oxygen vacancy (V_O) close to the interface between amorphous Al$_2$O$_3$ and amorphous In$_3$GaZn$_2$O$_8$ (3-coordinated site (all Al) in a-Al$_2$O$_3$, 1.4 Å away from interface 2, E$_F$ at the top of the a-In$_3$GaZn$_2$O$_8$ valence band, μ set by molecular O$_2$) was studied in r²SCAN (remark: one site in one model; includes a wider rearrangement of the stack; not converged with the cell's size; not checked against measurements), where its defect formation energy in charge state +1 equals 4.80 eV.